First-principles data

Within DFT-HSE06, Hg3Zn2S5 (space group I-4m2) is found to have a volume of 23.4 Å³ per atom.